DFT results

La₅As₄S (space group Immm) by r²SCAN+rVV10 → La 5d projected DOS at the Fermi level (states/eV per La atom) 0.35, La 4f projected DOS at the Fermi level (states/eV per La atom) 0.047, As 4s projected DOS at the Fermi level (states/eV per As atom) 0.001, As 4p projected DOS at the Fermi level (states/eV per As atom) 0.064, S 3p projected DOS at the Fermi level (states/eV per S atom) 0.028
LaMg2GeN (space group Cmcm) by r2SCAN meta-GGA → La 5d projected DOS at the Fermi level (states/eV per La atom) 0.19, La 4f projected DOS at the Fermi level (states/eV per La atom) 0.019, Ge 4s projected DOS at the Fermi level (states/eV per Ge atom) 0.003, Ge 4p projected DOS at the Fermi level (states/eV per Ge atom) 0.19, N 2p projected DOS at the Fermi level (states/eV per N atom) 0.009
CuFe₄Hf (space group F-43m) by r2SCAN meta-GGA → Hf 5d projected DOS at the Fermi level (states/eV per Hf atom) 0.34, Fe 3d projected DOS at the Fermi level (states/eV per Fe atom) 0.34, Cu 3d projected DOS at the Fermi level (states/eV per Cu atom) 0.084
AgPtCa₂ (space group P2₁/m) by r2SCAN meta-GGA → Ca 3d projected DOS at the Fermi level (states/eV per Ca atom) 0.27, Pt 5d projected DOS at the Fermi level (states/eV per Pt atom) 0.10, Ag 4d projected DOS at the Fermi level (states/eV per Ag atom) 0.021